DFT results

Compound, Space group, Case, Theory, Remark, top zone-centre optical mode [cm-1]
tetragonal BrCl5Cs2Ge, "I4mm, no. 107", [110] axis strained uniaxially by +1.6%, HISS, without LO-TO splitting, 321
orthorhombic Zr2AuAg intermetallic, "Pmmm, no. 47", -, PET-OMat-S (machine-learned potential), doubtful: it relaxed to a cell whose proportions differ from the given one's by over 8%; without LO-TO splitting, 192